First-principles data

Formula, Space group, Theory, Electron mean free path λ at 300 K (r2SCAN) [nm]
ReRh, No. 51, "phonons alone in r2SCAN, at 300 K", 12.5